r²SCAN gives Pt$_2$Pd$_3$Zn$_2$ [C2/m, monoclinic] a computed band gap of 0.0 eV.
HSE gives AgIn$_2$PSe$_2$ [I$\bar{4}$m2, tetragonal] a computed band gap of 0.9 eV.
HSE predicts that a (100) film of IrSn4 (about 13 Å thick) has a computed band gap of 0.0 eV.
r²SCAN gives a (100) surface slab of ScMnSi (thickness: approx. 8 Å, indexing: ordered cell, substitution: Cr for outermost Mn) a computed band gap of 0.0 eV.